DFT results

| compound | symmetry | system | functional | remark | result | measured |
|---|---|---|---|---|---|---|
| lithium gallium oxide | I4_1/amd | - | HSE06 | - | theoretical band gap Eg 5.21 eV | LiGaO2 (orthorhombic, Pna21): band gap 5.6 eV |
| bismuth-I(11-20) slab | - | 13.7 Å film | optB88-vdW | doubtful: it includes the strain energy of another functional's geometry | surface energy per unit area 0.55 J/m² | Bi (phase not stated): mean surface energy 0.55 J/m² (523 K) |
| BiGeSbTe4 | - | Hf_Sb in a sheet, 1 in 4 | PBEsol | doubtful | work function 4.63 eV | - |
| LaAu2Si2 | I4/mmm | Sb substituting for Si, under -1% of biaxial strain in the (001) plane, 1 in 10 | PBEsol | - | a-axis lattice constant 4.275 Å; c lattice constant 10.49 Å; avg. dopant–NN distance (5 neighbors) 2.757 Å; relative change in volume per atom 1.807 % | - |